When AlB2Fe5 in I4/mcm is calculated with DFT-r2SCAN, the computed energy gap is 0.00 eV.

We ran Boltzmann equation in r2SCAN on zinc-blende CdSe in F-43m (temperature: 300) and found that its isotropic average of the lattice thermal conductivity tensor at 300 K (Boltzmann transport, r2SCAN meta-GGA) is 8.25 W/mK, its smallest eigenvalue of the κ_L tensor at 300 K (r2SCAN-BTE) is 8.25 W/mK, its κ_L anisotropy (max/min) at 300 K from the r²SCAN phonon BTE is 1.00, its mean fractional phonon linewidth ⟨Γ/ω⟩ at T = 300 K from r²SCAN is 2.8 % and its relative coherence contribution to the lattice thermal conductivity at 300 K (BTE, r2SCAN) is 1.75 %. In the lab, CdSe (hexagonal, P63mc) shows a thermal conductivity of 0.09 W/(cm K).

When the Bi2ORb6(12-32) surface in R-3 is calculated with DFT-r2SCAN, the surface energy γ is 0.24 J m-2.

We ran DFT-r2SCAN on Co3Hf in R-3m and found that its net spin moment is 0.91 μB per atom. When Co3Hf (C15, Fd-3m) is measured, the saturation moment per atom is 0.09 μB.

We ran DFT-HSE06 on Fe2O4Sr in Pnma and found that its computed energy gap is 2.91 eV.

When Cs2RbBiTe3 in P213 is calculated with r2SCAN+rVV10, the density is 4.72 g cm⁻³, the ΔE vs. competing phases is -3 meV per atom and the atomisation energy per atom is 2.76 eV atom⁻¹.

When AgGe2O12Sc2Sr2V in I4_1/acd is calculated with DFT-r2SCAN, the ΔH_f is -2.72 eV atom⁻¹.

We ran r2SCAN, from the optical spectrum on Mg2PdCu3 in P63/mmc and found that its conduction-electron plasma energy is 6.54 eV.

We ran DFT-r2SCAN on the O6Sn2Zr(100) surface in Cmmm and found that its surface energy γ is 1.29 J m-2.

When B6Be12Si in Pmm2 is calculated with DFT-r2SCAN, the cell volume per atom is 8.0 Å3/atom.

When B2Co2N3Y3 in I4/mmm is calculated with isotropic Eliashberg theory in r2SCAN, the isotropic Eliashberg T_c (r2SCAN, SOC-corrected where applicable) is 0.0 K.

We ran DFT-r2SCAN on the (100) surface of Rb2HfO3 in Cmc21 and found that its E_vac − E_VBM is 3.77 eV.

When Mn2PdO6 in Pnnm is calculated with r2SCAN+U, the net spin moment is 0.00 μB per atom.

We ran r2SCAN+rVV10 on As6Ge6Mo3S15Se2Te5W8 in P3 and found that its cell volume per atom is 21.7 Å3/atom.

When GeMg3N5Sb in P2_1 is calculated with DFT-HSE06, the computed energy gap is 2.77 eV.

When FeO3Rh in R3c (start: r²SCAN) is calculated with DFT (r2SCAN), the band gap of the r2SCAN starting point for G0W0 is 1.08 eV.